Relaxed structures from a DFT study of an ordered monolayer of the alcohol C10H5F17O (R-OH → RO* + H*, R = 1H,1H,2H,2H-perfluorodecyl, H* on a surface anion) on bare GaN(10-10)

They can include metastable forms, forms that only their symmetry keeps from distorting, and reference structures, such as a clean host or a free molecule. Many lattices were held, and may come from another functional. Learned potentials proposed many of the starting structures, and made any amorphous part.

A slab (10 C, 17 F, 16 Ga, 5 H, 16 N and 1 O atoms), relaxed in rev-vdW-DF2 with the first 16 atoms held:
65
Lattice="5.5842 3.0316 0 -2.4687 4.5474 0 0 0 42" pbc="T T F"
N 0.464 2.475 1
N 3.256 3.991 1
Ga 1.319 0.9 1.248
Ga 4.111 2.416 1.248
Ga -1.228 2.262 1.797
Ga 1.564 3.777 1.797
N -2.155 3.97 1.881
N 0.637 5.486 1.881
N -0.935 1.723 3.729
N 1.857 3.239 3.729
Ga -0.011 0.02 3.779
Ga 2.781 1.536 3.779
Ga 0.163 3.03 4.622
Ga 2.955 4.546 4.622
N -0.769 4.747 4.649
N 2.023 6.263 4.649
Ga 1.396 0.759 6.522
Ga 4.188 2.277 6.516
N 0.463 2.479 6.497
N 3.257 3.993 6.489
Ga 1.564 3.801 7.406
Ga 4.339 5.31 7.409
N 0.632 5.515 7.444
N 3.408 7.025 7.444
Ga 0.034 0.019 9.333
N 1.879 3.228 9.28
N 4.643 4.736 9.284
Ga 0.293 6.042 9.334
Ga 0.1 3.151 9.96
Ga 2.947 4.539 10.241
N -0.768 4.746 10.218
N 2.033 6.25 10.194
H 1.831 6.625 11.138
O 3.29 3.828 11.902
H 3.929 5.691 12.671
C 3.528 4.706 12.997
H 1.459 5.407 13.202
F 1.097 2.903 13.61
H 4.3 4.254 13.64
C 2.268 4.987 13.824
C 1.727 3.746 14.513
H 2.514 5.733 14.598
F -0.414 4.618 15.016
F 2.754 3.02 15.085
C 0.689 4.083 15.637
F -0.284 1.907 15.755
F 1.239 5.04 16.448
C 0.23 2.895 16.552
F -1.978 3.705 16.954
F 1.322 2.411 17.208
C -0.863 3.273 17.621
F 3.763 4.128 17.794
F -0.388 4.291 18.393
C 4.297 5.118 18.566
F 2.156 6.067 19.072
F -0.176 1.606 19.199
C 3.252 5.516 19.674
F 2.176 3.377 19.784
F -1.761 3.414 20.495
C 2.765 4.324 20.568
F 0.606 5.234 21.138
F 3.842 3.771 21.201
C 1.727 4.708 21.677
F 1.396 3.58 22.348
F 2.252 5.593 22.552

A slab (10 C, 17 F, 16 Ga, 5 H, 16 N and 1 O atoms), relaxed in rev-vdW-DF2 with the first 16 atoms held:
65
Lattice="0.3234 6.0632 0 -5.2608 3.0316 0 0 0 42" pbc="T T F"
N -4.797 5.507 1
N -2.005 7.022 1
Ga -3.942 3.932 1.248
Ga -1.15 5.448 1.248
Ga -1.228 2.262 1.797
Ga -3.697 6.809 1.797
N -2.155 3.97 1.881
N -4.624 8.518 1.881
N -0.935 1.723 3.729
N -3.404 6.27 3.729
Ga -0.011 0.02 3.779
Ga -2.48 4.567 3.779
N -3.561 3.231 4.649
N -0.769 4.747 4.649
Ga -5.098 6.062 4.622
Ga -2.306 7.578 4.622
Ga -3.872 3.802 6.513
Ga -1.069 5.298 6.521
N -4.804 5.519 6.5
N -2.001 7.018 6.49
Ga -1.25 2.274 7.413
N -2.18 3.988 7.437
Ga -3.697 6.84 7.405
N -4.63 8.553 7.441
N -0.941 1.698 9.3
Ga -2.436 4.565 9.319
Ga 0.29 6.042 9.331
N -3.377 6.266 9.272
Ga 0.104 3.151 9.951
N -3.558 3.228 10.173
N -0.769 4.736 10.19
Ga -2.301 7.573 10.243
H -3.704 3.484 11.162
H -3.857 5.957 11.934
O -2.106 7.133 12.013
C -3.188 6.515 12.655
H -1.937 4.821 13.193
H -3.846 7.253 13.153
F -4.291 3.796 13.315
C -2.661 5.5 13.677
C -3.784 4.682 14.268
H -2.139 6.044 14.477
F -4.843 5.495 14.63
F -2.678 2.734 15.102
C -3.381 3.835 15.523
F 0.056 5.837 15.604
F -2.559 4.598 16.307
C -4.574 3.365 16.411
F -5.103 4.463 17.023
F -3.912 7.128 16.972
C -3.87 8.377 17.522
F -2.924 2.55 17.963
F -0.856 5.582 18.315
C -4.839 8.433 18.76
F -0.29 3.15 19.024
F -4.801 3.436 19.533
C -4.813 7.143 19.648
F -3.523 6.707 19.767
F -1.281 5.071 21
C -0.137 4.327 21.085
F -1.548 2.383 21.28
C -0.49 3.005 21.842
F -4.69 5.196 21.841
F -4.484 8.033 21.839
F -0.802 3.309 23.122

A slab (10 C, 17 F, 16 Ga, 5 H, 16 N and 1 O atoms), relaxed in rev-vdW-DF2 with the first 16 atoms held:
65
Lattice="5.5842 3.0316 0 -2.4687 4.5474 0 0 0 42" pbc="T T F"
N 0.464 2.475 1
N 3.256 3.991 1
Ga 1.319 0.9 1.248
Ga 4.111 2.416 1.248
Ga -1.228 2.262 1.797
Ga 1.564 3.777 1.797
N -2.155 3.97 1.881
N 0.637 5.486 1.881
N -0.935 1.723 3.729
N 1.857 3.239 3.729
Ga -0.011 0.02 3.779
Ga 2.781 1.536 3.779
Ga 0.163 3.03 4.622
Ga 2.955 4.546 4.622
N -0.769 4.747 4.649
N 2.023 6.263 4.649
Ga 1.396 0.761 6.515
Ga 4.189 2.276 6.522
N 0.464 2.476 6.489
N 3.253 3.994 6.497
Ga -1.231 2.287 7.405
Ga 1.545 3.791 7.407
N -2.161 4.002 7.442
N 0.617 5.507 7.445
N -0.916 1.719 9.275
Ga 5.558 3.02 9.331
N 1.858 3.217 9.285
Ga 0.363 6.079 9.335
Ga 2.89 4.673 9.953
Ga 0.179 3.027 10.238
N -0.755 4.731 10.193
N 2.028 6.271 10.215
H -0.95 5.093 11.145
O 0.495 2.314 11.908
H -1.498 2.832 12.366
C -0.542 2.542 12.858
H 4.677 3.429 13.018
H -0.265 3.376 13.528
F 2.423 4.476 13.629
C 4.793 4.303 13.683
H 0.057 1.081 14.361
C 3.517 4.459 14.485
F 3.14 2.148 14.881
F 3.521 5.674 15.148
C 3.281 3.34 15.547
F 0.922 3.613 15.703
F 4.405 3.28 16.323
C 2.041 3.531 16.488
F 1.486 1.239 16.868
F 2.193 4.703 17.169
C 1.813 2.383 17.542
F -0.461 3.018 17.897
F 2.971 2.179 18.228
C 0.676 2.7 18.584
F -0.182 0.486 18.868
F 1.066 3.775 19.33
C 0.343 1.527 19.576
F 3.788 5.486 20.134
F 1.496 1.114 20.178
C -0.676 1.916 20.703
F 3.744 2.845 20.905
F -0.103 2.841 21.525
C 4.438 3.761 21.61
F 5.494 3.157 22.2
F 3.631 4.262 22.574

A slab (20 C, 34 F, 40 Ga, 10 H, 40 N and 2 O atoms), relaxed in rev-vdW-DF2 with the first 40 atoms held:
146
Lattice="-2.1454 10.6106 0 -8.053 1.5158 0 0 0 42" pbc="T T F"
N -2.328 0.959 1
N -7.589 3.991 1
N -4.797 5.507 1
N -2.005 7.022 1
N -7.266 10.054 1
Ga -6.734 2.416 1.248
Ga -3.942 3.932 1.248
Ga -1.15 5.448 1.248
Ga -6.411 8.479 1.248
Ga -3.619 9.995 1.248
Ga -1.228 2.262 1.797
Ga -6.489 5.293 1.797
Ga -3.697 6.809 1.797
Ga -8.957 9.841 1.797
Ga -6.165 11.357 1.797
N -4.948 2.455 1.881
N -2.155 3.97 1.881
N -7.416 7.002 1.881
N -4.624 8.518 1.881
N -9.885 11.549 1.881
N -0.935 1.723 3.729
N -6.196 4.754 3.729
N -3.404 6.27 3.729
N -8.665 9.302 3.729
N -5.873 10.818 3.729
Ga -0.011 0.02 3.779
Ga -5.272 3.052 3.779
Ga -2.48 4.567 3.779
Ga -7.74 7.599 3.779
Ga -4.948 9.115 3.779
Ga -2.63 1.514 4.622
N -6.354 1.715 4.649
N -3.561 3.231 4.649
Ga -7.89 4.546 4.622
Ga -5.098 6.062 4.622
N -8.822 6.263 4.649
Ga -2.306 7.578 4.622
N -6.03 7.778 4.649
N -3.238 9.294 4.649
Ga -7.567 10.609 4.622
N -2.328 0.957 6.494
Ga -6.662 2.277 6.522
Ga -3.864 3.792 6.515
N -7.594 3.999 6.507
N -4.8 5.505 6.485
Ga -9.122 6.817 6.524
N -2.006 7.021 6.494
Ga -6.339 8.345 6.513
Ga -3.541 9.849 6.525
N -7.266 10.063 6.493
Ga -4.023 0.774 7.406
Ga -1.248 2.271 7.424
N -4.956 2.486 7.437
N -2.172 3.989 7.437
Ga -6.487 5.319 7.413
Ga -3.72 6.823 7.399
N -7.418 7.035 7.45
N -4.654 8.536 7.44
Ga -8.972 9.87 7.387
N -9.901 11.578 7.438
N -0.957 1.7 9.315
Ga -5.298 3.02 9.322
Ga -2.434 4.565 9.324
N -6.17 4.759 9.299
N -3.403 6.252 9.252
Ga -7.748 7.543 9.342
Ga -4.901 9.112 9.328
N -8.638 9.271 9.3
N -5.87 10.797 9.279
Ga -2.156 10.605 9.379
Ga -7.954 4.658 9.969
Ga -2.384 7.698 9.952
Ga -7.645 10.765 9.954
Ga -2.666 1.497 10.246
N -6.368 1.736 10.208
N -3.558 3.225 10.153
N -8.82 6.255 10.209
N -6.01 7.757 10.222
N -3.243 9.289 10.197
Ga -5.064 6.051 10.25
H -3.749 3.555 11.115
H -6.169 8.072 11.19
O -4.533 5.368 11.881
O -2.677 1.002 12.012
F -1.945 6.911 12.098
H -0.218 0.191 12.377
H -1.318 2.571 12.39
C -1.76 1.659 12.859
H -4.603 7.16 12.989
F -6.86 3.737 13.053
C -4.474 6.064 13.11
C -0.631 0.698 13.264
F -7.829 8.914 13.299
H -2.779 4.776 13.546
F -8.303 6.754 13.497
C -2.064 6.785 13.507
H -2.282 2.01 13.764
H -5.285 5.715 13.771
C -3.133 5.779 13.828
F -8.278 11.668 13.815
C -8.639 8.007 13.937
H -3.18 10.533 13.935
C -7.569 2.953 13.957
F -2.392 8.036 13.969
F -4.5 3.077 14.253
C -6.566 2.014 14.694
F -8.078 3.827 14.907
H -3.272 5.79 14.919
F -6.001 8.198 15.018
C -5.296 2.7 15.3
F -3.902 0.789 15.527
C -8.343 8.078 15.474
F -7.273 1.398 15.694
F -6.838 6.25 15.701
C -6.899 7.603 15.861
F -8.514 9.357 15.915
F -5.671 3.822 15.987
F -2.569 3.299 16.058
F -1.192 5.755 16.113
C -4.434 1.808 16.268
F -4.35 6.964 16.715
F -1.673 0.824 16.937
C -3.278 2.595 16.992
F -5.229 1.283 17.241
C -6.463 7.931 17.332
F -6.165 9.257 17.418
F -8.48 4.721 17.659
C -2.277 1.692 17.799
C -5.203 7.097 17.782
F -3.847 3.478 17.865
F -5.618 5.858 18.165
F -7.493 7.657 18.182
F -7.554 2.244 18.536
F -3.69 8.809 18.463
C -1.154 2.481 18.558
F -2.989 0.981 18.723
F -2.551 6.232 18.704
C -4.393 7.747 18.952
C -8.196 3.104 19.353
F -1.726 3.334 19.457
C -3.364 6.786 19.635
F -7.281 3.918 19.929
F -5.262 8.184 19.91
F -0.771 0.889 20.324
F -3.986 5.805 20.32
F -2.61 7.504 20.497

A slab (20 C, 34 F, 40 Ga, 10 H, 40 N and 2 O atoms), relaxed in rev-vdW-DF2 with the first 40 atoms held:
146
Lattice="-2.1454 10.6106 0 -8.053 1.5158 0 0 0 42" pbc="T T F"
N -2.328 0.959 1
N -7.589 3.991 1
N -4.797 5.507 1
N -2.005 7.022 1
N -7.266 10.054 1
Ga -6.734 2.416 1.248
Ga -3.942 3.932 1.248
Ga -1.15 5.448 1.248
Ga -6.411 8.479 1.248
Ga -3.619 9.995 1.248
Ga -1.228 2.262 1.797
Ga -6.489 5.293 1.797
Ga -3.697 6.809 1.797
Ga -8.957 9.841 1.797
Ga -6.165 11.357 1.797
N -4.948 2.455 1.881
N -2.155 3.97 1.881
N -7.416 7.002 1.881
N -4.624 8.518 1.881
N -9.885 11.549 1.881
N -0.935 1.723 3.729
N -6.196 4.754 3.729
N -3.404 6.27 3.729
N -8.665 9.302 3.729
N -5.873 10.818 3.729
Ga -0.011 0.02 3.779
Ga -5.272 3.052 3.779
Ga -2.48 4.567 3.779
Ga -7.74 7.599 3.779
Ga -4.948 9.115 3.779
Ga -2.63 1.514 4.622
N -6.354 1.715 4.649
N -3.561 3.231 4.649
Ga -7.89 4.546 4.622
Ga -5.098 6.062 4.622
N -8.822 6.263 4.649
Ga -2.306 7.578 4.622
N -6.03 7.778 4.649
N -3.238 9.294 4.649
Ga -7.567 10.609 4.622
N -2.317 0.958 6.471
Ga -6.669 2.279 6.523
Ga -3.866 3.796 6.512
N -7.603 4.001 6.516
N -4.799 5.509 6.493
Ga -9.12 6.82 6.528
N -1.99 7.03 6.514
Ga -6.338 8.342 6.514
Ga -3.532 9.848 6.524
N -7.279 10.05 6.472
Ga -4.036 0.776 7.339
Ga -1.257 2.258 7.433
N -4.96 2.493 7.422
N -2.174 3.986 7.447
Ga -6.495 5.324 7.416
Ga -3.705 6.82 7.404
N -4.64 8.52 7.422
Ga -8.949 9.883 7.433
N -7.423 7.041 7.465
N -9.901 11.582 7.457
N -5.865 10.781 9.117
Ga -5.316 3.003 9.309
Ga -2.431 4.559 9.328
N -6.189 4.749 9.301
N -3.387 6.258 9.285
Ga -4.902 9.115 9.287
N -0.983 1.683 9.356
Ga -7.757 7.565 9.36
N -8.597 9.317 9.379
Ga -10.179 12.118 9.414
Ga -7.974 4.656 9.989
Ga -2.361 7.727 9.967
Ga -7.506 10.792 10.13
Ga -2.747 1.445 10.18
N -6.352 1.741 10.235
N -3.561 3.209 10.17
Ga -5.086 6.044 10.225
N -8.827 6.267 10.24
N -6.002 7.764 10.196
N -3.262 9.301 10.218
H -3.777 3.547 11.123
H -6.134 8.075 11.17
O -5.884 11.105 11.609
O -4.705 5.445 11.94
F -1.393 2.076 12.255
H -3.702 7.279 12.264
H -2.121 5.193 12.358
C -3.958 6.318 12.77
C -3.762 0.833 12.994
F -9.112 8.897 12.991
H -3.99 1.906 13.14
C -2.663 5.619 13.223
H -4.153 10.177 13.172
F -7.198 3.73 13.251
F -7.672 1.57 13.458
H -6.717 10.876 13.471
C -1.434 1.593 13.578
C -2.424 0.459 13.667
H -4.557 6.592 13.659
C -7.975 2.823 13.918
H -2.92 4.794 13.904
F -8.022 6.474 13.931
C -1.715 6.565 13.92
F -1.865 2.664 14.329
F -6.746 8.729 14.464
H -4.711 10.843 14.736
C -8.67 7.352 14.757
F -2.394 7.418 14.766
F -5.322 3.526 15.099
F -5.799 1.366 15.324
C -7.606 2.917 15.437
C -7.593 8.259 15.441
F -1.258 5.131 15.746
C -6.101 2.62 15.767
F -7.887 4.173 15.876
F -6.215 6.39 15.997
F -4.543 8.426 16.027
F -8.213 9.317 16.032
F -0.333 0.503 16.12
C -6.708 7.548 16.524
F -3.542 1.898 16.686
C -5.494 8.42 17.009
F -3.758 4.042 17.216
F -5.913 9.703 17.209
C -5.723 2.684 17.295
C -4.169 2.778 17.525
F -7.483 7.255 17.61
F -2.529 7.891 17.739
F -6.197 1.556 17.902
F -6.301 3.77 17.88
F -4.747 6.544 18.296
C -4.838 7.905 18.341
F -1.398 2.393 18.381
F -3.425 9.833 18.351
C -3.406 8.487 18.593
C -3.72 2.46 18.991
F -3.821 1.118 19.206
C -2.246 2.881 19.315
F -2.12 4.223 19.366
F -5.642 8.259 19.385
F -4.54 3.112 19.866
C -2.861 8.283 20.043
F -9.615 10.174 20.07
F -2.948 6.983 20.404
F -1.906 2.37 20.519
F -3.544 9.036 20.93

A slab (20 C, 34 F, 40 Ga, 10 H, 40 N and 2 O atoms), relaxed in rev-vdW-DF2 with the first 40 atoms held:
146
Lattice="-13.6372 -1.5158 0 -0.3234 -6.0632 0 0 0 42" pbc="T T F"
N -5.444 -6.62 1
N -13.497 -5.104 1
N -2.652 -5.104 1
N -10.705 -3.588 1
N -7.912 -2.072 1
Ga -12.642 -6.679 1.248
Ga -9.85 -5.163 1.248
Ga -7.057 -3.647 1.248
Ga -4.265 -2.131 1.248
Ga -1.473 -0.616 1.248
Ga -4.343 -5.317 1.797
Ga -12.396 -3.802 1.797
Ga -1.551 -3.802 1.797
Ga -9.604 -2.286 1.797
Ga -6.812 -0.77 1.797
N -10.855 -6.64 1.881
N -8.063 -5.125 1.881
N -5.271 -3.609 1.881
N -13.324 -2.093 1.881
N -2.479 -2.093 1.881
N -4.051 -5.856 3.729
N -12.104 -4.341 3.729
N -1.259 -4.341 3.729
N -9.312 -2.825 3.729
N -6.519 -1.309 3.729
Ga -11.179 -6.043 3.779
Ga -0.334 -6.043 3.779
Ga -8.387 -4.527 3.779
Ga -5.595 -3.012 3.779
Ga -2.803 -1.496 3.779
N -12.261 -7.38 4.649
Ga -5.745 -6.065 4.622
N -9.469 -5.864 4.649
Ga -2.953 -4.549 4.622
N -6.677 -4.348 4.649
Ga -11.006 -3.033 4.622
Ga -0.161 -3.033 4.622
N -3.885 -2.832 4.649
Ga -8.214 -1.517 4.622
N -1.093 -1.316 4.649
Ga -12.564 -6.819 6.519
N -5.448 -6.609 6.496
Ga -9.775 -5.296 6.512
N -13.503 -5.103 6.502
N -2.652 -5.112 6.491
Ga -6.973 -3.795 6.522
N -10.7 -3.575 6.505
Ga -4.196 -2.266 6.511
N -7.911 -2.077 6.494
Ga -1.396 -0.766 6.523
Ga -7.153 -6.818 7.406
N -10.859 -6.605 7.443
Ga -4.341 -5.294 7.414
N -8.087 -5.103 7.436
Ga -12.416 -3.769 7.387
Ga -1.578 -3.797 7.42
N -5.274 -3.58 7.442
Ga -9.6 -2.252 7.418
N -13.335 -2.061 7.43
N -2.507 -2.082 7.429
Ga -11.198 -6.084 9.328
N -4.032 -5.877 9.292
Ga -8.347 -4.529 9.316
N -12.09 -4.361 9.306
N -1.274 -4.367 9.296
Ga -5.604 -3.051 9.333
N -9.29 -2.823 9.318
Ga -2.77 -1.518 9.313
N -6.519 -1.333 9.275
Ga -13.959 -7.578 9.36
Ga -5.815 -5.943 9.946
Ga -11.083 -2.88 9.959
Ga -0.251 -2.917 9.97
N -1.096 -1.317 10.148
N -12.271 -7.357 10.218
N -9.466 -5.865 10.163
N -6.681 -4.352 10.186
N -3.873 -2.859 10.185
Ga -2.95 -4.586 10.292
Ga -8.187 -1.513 10.257
H -9.586 -5.624 11.158
H -4.027 -2.609 11.175
O -7.807 -1.625 12.035
O -2.869 -4.839 12.091
H -2.595 -0.878 12.166
H -0.197 -0.098 12.256
H -9.162 -3.19 12.446
H -6.874 -4.122 12.556
C -2.636 -6.062 12.772
C -8.352 -2.584 12.919
F -12.047 -3.632 13.111
F -0.983 -2.509 13.165
C -0.829 -0.121 13.158
F -5.142 -2.486 13.28
C -7.295 -3.57 13.412
H -3.255 -6.066 13.685
H -0.872 -5.341 13.806
H -8.816 -2.062 13.775
C -0.562 -1.405 13.899
H -7.773 -4.298 14.089
C -6.143 -2.91 14.151
C -12.696 -3.182 14.252
F -10.797 -5.703 14.527
F -5.31 -5.097 14.529
F -12.108 -2.009 14.626
F -6.55 -1.794 14.851
F -3.129 -3.717 14.955
F -1.269 -1.427 15.088
F -13.316 -5.288 15.173
C -5.498 -3.899 15.169
C -12.481 -4.231 15.394
F -10.137 -3.766 15.379
C -11.022 -4.795 15.527
C -4.145 -3.485 15.836
F -4.176 -2.155 16.131
F -6.416 -4.089 16.171
F -8.458 -5.668 16.333
F -9.345 -1.46 16.337
F -12.813 -3.635 16.576
F -1.599 -4.97 16.833
F -4.166 -5.603 16.935
C -10.769 -5.491 16.913
C -9.452 -6.339 16.98
F -11.819 -6.323 17.168
C -3.861 -4.291 17.158
F -1.966 -2.909 17.591
C -2.379 -4.208 17.657
F -6.483 -1.325 17.793
F -10.709 -4.524 17.874
F -4.667 -3.807 18.151
F -7.998 -2.874 18.199
C -8.983 -6.64 18.445
C -7.54 -1.659 18.565
F -13.574 -1.56 18.866
F -8.496 -5.497 19.003
F -13.578 -5.433 19.128
C -2.188 -4.719 19.131
F -10.06 -7.07 19.171
F -2.888 -5.88 19.292
C -0.696 -4.989 19.514
F -7.137 -1.723 19.854
F -2.686 -3.779 19.988
C -0.437 -5.21 21.04
F -12.786 -7.107 21.206
F -0.92 -0.116 21.527
F -0.64 -4.074 21.741

A slab (10 C, 17 F, 24 Ga, 5 H, 24 N and 1 O atoms), relaxed in rev-vdW-DF2 with the first 24 atoms held:
81
Lattice="8.3763 4.5474 0 -2.4687 4.5474 0 0 0 42" pbc="T T F"
N 0.464 2.475 1
N 3.256 3.991 1
N 6.048 5.507 1
Ga 1.319 0.9 1.248
Ga 4.111 2.416 1.248
Ga 6.903 3.932 1.248
Ga -1.228 2.262 1.797
Ga 1.564 3.777 1.797
Ga 4.356 5.293 1.797
N -2.155 3.97 1.881
N 0.637 5.486 1.881
N 3.429 7.002 1.881
N -0.935 1.723 3.729
N 1.857 3.239 3.729
N 4.649 4.754 3.729
Ga -0.011 0.02 3.779
Ga 2.781 1.536 3.779
Ga 5.573 3.052 3.779
Ga 0.163 3.03 4.622
Ga 2.955 4.546 4.622
N -0.769 4.747 4.649
Ga 5.747 6.062 4.622
N 2.023 6.263 4.649
N 4.815 7.778 4.649
Ga 4.183 2.276 6.511
N 0.469 2.48 6.497
Ga 6.984 3.791 6.525
N 3.255 3.992 6.491
Ga -1.076 5.301 6.527
N 6.043 5.507 6.496
Ga -1.24 2.288 7.391
Ga 1.564 3.803 7.41
Ga 4.335 5.311 7.408
N 0.631 5.515 7.441
N 3.403 7.023 7.432
N 6.204 8.545 7.451
N -0.923 1.703 9.293
Ga 5.61 3.051 9.309
N 1.876 3.224 9.291
N 4.645 4.743 9.282
Ga 0.287 6.035 9.327
Ga 5.906 9.082 9.405
Ga 0.097 3.164 9.975
Ga 5.669 6.201 9.969
Ga 2.95 4.53 10.235
N -0.77 4.754 10.222
N 2.033 6.241 10.183
N 4.783 7.786 10.221
H 1.821 6.602 11.131
O 3.35 3.874 11.922
H 5.946 3.81 12.195
H 4.11 5.797 12.315
F 6.673 6.176 12.3
C 4.044 4.781 12.765
C 5.476 4.28 13.079
F -2.33 4.497 13.249
C 6.349 5.443 13.469
H 3.489 4.907 13.712
F 0.075 2.816 13.9
H 5.458 3.538 13.889
F 2.302 1.403 14.082
C 7.703 5.103 14.162
F 5.674 6.321 14.287
C 0.066 1.784 14.798
C 1.554 1.503 15.217
F 7.434 4.222 15.178
F 2.111 3.804 15.479
F 1.95 6.588 15.473
F -0.642 2.159 15.903
F -0.861 4.868 15.9
C 2.175 2.609 16.143
F 4.647 4.509 16.276
C 3.666 2.361 16.57
F 1.444 2.693 17.29
C 4.342 3.602 17.251
F 4.039 7.106 17.265
F 1.225 5.86 17.442
C 5.661 3.282 18.03
F 3.481 4.18 18.137
F 6.259 4.448 18.359
F 2.927 7.145 19.162

A slab (10 C, 17 F, 24 Ga, 5 H, 24 N and 1 O atoms), relaxed in rev-vdW-DF2 with the first 24 atoms held:
81
Lattice="-8.053 1.5158 0 -0.3234 -6.0632 0 0 0 42" pbc="T T F"
N -2.652 -5.104 1
N -7.912 -2.072 1
N -5.12 -0.557 1
Ga -7.057 -3.647 1.248
Ga -4.265 -2.131 1.248
Ga -1.473 -0.616 1.248
Ga -1.551 -3.802 1.797
Ga -6.812 -0.77 1.797
Ga -4.02 0.746 1.797
N -5.271 -3.609 1.881
N -2.479 -2.093 1.881
N -7.74 0.939 1.881
N -1.259 -4.341 3.729
N -6.519 -1.309 3.729
N -3.727 0.207 3.729
Ga -0.334 -6.043 3.779
Ga -5.595 -3.012 3.779
Ga -2.803 -1.496 3.779
Ga -2.953 -4.549 4.622
N -6.677 -4.348 4.649
N -3.885 -2.832 4.649
Ga -8.214 -1.517 4.622
N -1.093 -1.316 4.649
Ga -5.422 -0.001 4.622
N -2.652 -5.108 6.491
Ga -6.98 -3.788 6.523
Ga -4.19 -2.265 6.513
N -7.917 -2.071 6.501
Ga -1.395 -0.764 6.523
N -5.116 -0.545 6.499
Ga -4.34 -5.285 7.417
Ga -1.575 -3.794 7.416
N -5.275 -3.572 7.441
N -2.503 -2.075 7.44
Ga -6.825 -0.738 7.386
N -7.754 0.967 7.434
N -1.261 -4.361 9.29
Ga -5.606 -3.052 9.33
Ga -2.767 -1.501 9.326
N -6.499 -1.324 9.305
N -3.704 0.205 9.296
Ga -8.049 1.512 9.367
Ga -0.244 -2.897 9.951
Ga -5.483 0.157 9.966
N -6.684 -4.328 10.201
N -3.877 -2.846 10.175
N -1.101 -1.307 10.196
Ga -2.933 -4.563 10.279
H -4.01 -2.602 11.168
H -8.178 -3.043 11.922
O -2.908 -4.796 12.088
H -1.318 -0.339 12.537
F -5.783 -2.486 12.817
C -1.9 -5.386 12.888
C -0.627 -4.511 12.908
H -0.899 -3.47 13.149
F -7.235 -4.758 13.572
H -2.301 -5.457 13.913
C -7.661 -3.491 13.91
C -6.405 -2.567 14.051
F -3.281 -2.439 14.072
F -6.847 -1.318 14.372
F -4.948 -4.284 14.823
C -5.34 -3.011 15.11
F -4.362 -0.802 15.101
F -8.235 -3.574 15.166
C -4.039 -2.124 15.167
F -1.126 -1.87 15.362
F -5.937 -2.995 16.338
C -3.205 -2.348 16.483
C -1.802 -1.637 16.526
F -3.021 -3.693 16.645
F -2.019 -0.295 16.644
F -6.879 0.252 16.813
F -0.498 -3.399 17.468
F -3.931 -1.865 17.532
C -0.889 -2.116 17.708
C -7.637 0.234 17.932
F -8.244 -4.562 18.297
F -1.601 -2.078 18.873
F -6.926 -0.352 18.923

A slab (10 C, 17 F, 24 Ga, 5 H, 24 N and 1 O atoms), relaxed in rev-vdW-DF2 with the first 24 atoms held:
81
Lattice="8.3763 4.5474 0 -2.4687 4.5474 0 0 0 42" pbc="T T F"
N 0.464 2.475 1
N 3.256 3.991 1
N 6.048 5.507 1
Ga 1.319 0.9 1.248
Ga 4.111 2.416 1.248
Ga 6.903 3.932 1.248
Ga -1.228 2.262 1.797
Ga 1.564 3.777 1.797
Ga 4.356 5.293 1.797
N -2.155 3.97 1.881
N 0.637 5.486 1.881
N 3.429 7.002 1.881
N -0.935 1.723 3.729
N 1.857 3.239 3.729
N 4.649 4.754 3.729
Ga -0.011 0.02 3.779
Ga 2.781 1.536 3.779
Ga 5.573 3.052 3.779
Ga 0.163 3.03 4.622
Ga 2.955 4.546 4.622
N -0.769 4.747 4.649
Ga 5.747 6.062 4.622
N 2.023 6.263 4.649
N 4.815 7.778 4.649
Ga 1.392 0.761 6.511
Ga 4.192 2.276 6.524
N 0.463 2.477 6.49
N 3.251 3.992 6.496
N 6.054 5.512 6.497
Ga 4.508 8.333 6.526
Ga -1.227 2.288 7.41
Ga 1.543 3.796 7.407
N -2.16 3.999 7.439
Ga 4.344 5.32 7.391
N 0.61 5.507 7.432
N 3.411 7.029 7.448
Ga 2.817 1.536 9.309
N -0.915 1.709 9.29
N 1.851 3.227 9.282
N 4.661 4.733 9.296
Ga 5.872 9.067 9.325
Ga 3.114 7.564 9.403
Ga 2.876 4.684 9.97
Ga 5.683 6.194 9.976
Ga 0.157 3.016 10.237
N -0.761 4.727 10.183
N 1.991 6.27 10.218
N 4.816 7.783 10.215
H -0.972 5.085 11.131
O 0.55 2.371 11.929
H 3.136 2.267 12.212
H 1.358 4.278 12.304
F 3.853 4.659 12.363
C 1.257 3.272 12.769
C 2.67 2.736 13.098
F 6.849 4.668 13.257
F 3.044 7.124 13.265
C 3.565 3.873 13.512
H 0.695 3.429 13.705
H 2.63 1.984 13.902
C 4.943 3.482 14.104
C 5.969 4.676 14.301
F 5.299 5.861 14.278
F 2.936 4.693 14.417
F 0.602 0.582 14.872
F -0.782 2.279 15.264
F 4.695 2.876 15.312
C 6.779 4.609 15.641
C -0.382 1.05 15.701
F 4.791 7.892 15.805
F 1.698 2.885 16.265
F 5.933 4.909 16.674
F 0.08 5.429 16.719
C 0.224 1.218 17.142
C 1.664 1.832 17.137
F -2.188 4.547 17.753
F -0.595 2.038 17.864
F 3.468 2.677 18.42
C 2.159 2.36 18.522
F 1.476 3.464 18.893
F 2.009 1.407 19.469
